{"formula": "ZB GaAs", "case": "Zr dopant on a Ga site, charge 0, spin 1/2, about D2 symmetry, nucleus: Ga with 4 As at 2.44 to 2.46 Å, 4.05 Å from the atom with the most spin, mean of 4 alike", "xc": "r²SCAN on HSE06 geometries", "remark": "another electronic state than HSE06's; the isotropic part lacks core polarization; in a test radical the isotropic part was over 25% off the all-electron value", "A_iso(⁶⁹Ga) [MHz]": 5.84, "⁶⁹Ga anisotropic hyperfine parameter b (A∥ = a + 2b) [MHz]": -0.27}
{"formula": "hexagonal GaN", "case": "defect pair of a Sn dopant on a Ga site and a Cd dopant on a Ga site, charge +1, spin 1/2, about Cs symmetry, nucleus: Ga with 4 N at 1.92 to 1.98 Å, 5.2 Å from the atom with the most spin, mean of 2 alike", "xc": "DD-PBE0 on HSE06 geometries", "remark": "the isotropic part lacks core polarization", "A_iso(⁶⁹Ga) [MHz]": -16.0, "⁶⁹Ga anisotropic hyperfine parameter b (A∥ = a + 2b) [MHz]": 2.75}
{"formula": "monoclinic Ga2O3", "case": "defect pair of an In dopant on a Ga site and a Ca dopant on a Ga site, charge +1, spin 1, on the Ga site with 6 O at a mean 2.00 Å and the Ga site with 6 O at a mean 2.00 Å, about C1 symmetry, nucleus: Ga with 6 O at 1.93 to 2.07 Å, 5.26 Å from the atom with the most spin", "xc": "PBEsol on HSE06 geometries", "remark": "the isotropic part lacks core polarization", "A_iso(⁶⁹Ga) [MHz]": -19.7, "⁶⁹Ga anisotropic hyperfine parameter b (A∥ = a + 2b) [MHz]": -0.17}
{"formula": "zinc-blende GaP", "case": "defect pair of an O dopant on a P site and a N dopant on a P site, charge 0, spin 1/2, about Cs symmetry, nucleus: Ga with 4 P at 2.36 Å, 3.89 Å from the atom with the most spin, mean of 2 alike", "xc": "DD-PBE0 on HSE06 geometries", "remark": "the isotropic part lacks core polarization", "A_iso(⁶⁹Ga) [MHz]": 77.6, "⁶⁹Ga anisotropic hyperfine parameter b (A∥ = a + 2b) [MHz]": 4.42}